Simulation summary

According to transition-state theory on r²SCAN+rVV10 (no better than guessing on published processes), the initial uptake of tetrakis(dimethylamido)zirconium after the inhibitor acetylacetone (enol) (100 Pa; a full layer wherever it stays) on clean Cu(111) compared with amorphous SiO₂ with an OH density of 4.1 nm⁻² (P_prec = 10 Pa) (remark: this method missed its lab check on sticking probabilities; first steps on ideal surfaces, not a film's selectivity; one patch of a glass that a learned potential made; the limits are for a further step that takes 1 s or no time; the slab has a lower form; this approach missed its lab check on selectivity; uptake on Cu(111) may be too high; uptake on SiO2 may be too high) has a lower limit of log10 of the uptake rate on Cu(111) over that on SiO2 (150 °C) of -15.7, a lower limit of log10 of the uptake rate on Cu(111) over that on SiO2 (250 °C) of -16.8, a lower limit of log10 of the uptake rate on Cu(111) over that on SiO2 (350 °C) of -17.5, a upper limit of log10 of the uptake rate on Cu(111) over that on SiO2 (150 °C) of -2.7, a upper limit of log10 of the uptake rate on Cu(111) over that on SiO2 (250 °C) of -3.7 and a upper limit of log10 of the uptake rate on Cu(111) over that on SiO2 (350 °C) of -4.4.